DFT results

Crystal  Space group  Method  net magnetic moment μ [μB/atom]
RuSiS  Pmn21  DFT (r2SCAN)  0.00
TeSeO3  Pnma  DFT (r2SCAN)  0.00